Computed values

| Formula | Symmetry | System | Functional | Result |
|---|---|---|---|---|
| SnWMoS6 | - | sheet | DFT (r2SCAN) | lattice constant a 3.306 angstrom; unit-cell parameter b 17.61 angstrom; thickness between the outermost atoms 3.171 angstrom |
| GeGaSbSe | - | free-standing 2D crystal | DFT (r2SCAN) | lattice constant a 3.961 angstrom; thickness between the outermost atoms 4.741 angstrom |
| MnPd₈ | I4/mmm | - | DFT (r2SCAN) | density of states within about 0.4 eV of the Fermi energy 0.984 states/eV per atom; spin polarization near EF -7.03 %; maximum spin magnetic moment on a single atom 4.111 μ_B |
| Ta₂NbNi₃Al₆ | Cm | neutral Va_Ta defect (next to 7 Al, 5 Ni and 2 Ta), 36-atom simulation cell, with respect to the elemental phases | PET-MAD-S 1.6 (machine-learned potential) | defect formation energy 1.4 eV |
| CrIr₃ | Pm-3m | Ta_Ir defect, 1/24 substitution | DFT (r2SCAN) | lattice constant a 3.820 angstrom; ⟨dNN⟩ (dopant site, 12-fold coordination) 2.729 angstrom; relative change in volume per atom 1.064 % |
| Cu₄GaGe | Imma | Pt_Cu defect (next to 7 Cu, 4 Ga and 1 Ge), with 12.5% platinum | hybrid DFT (HSE06) | density of states within about 0.4 eV of the Fermi energy 0.199 states/eV per atom |
| Y2CBr2 | R-3m | sheet, 2 layers | HSE06+D3 | VBM depth below vacuum 6.2 eV |
| LiCO₂ | P2₁/c | neutral Va_O defect (site 2 of 2), 32-atom simulation cell, with respect to the elemental phases | DFT-PBEsol | defect formation energy 5.4 eV |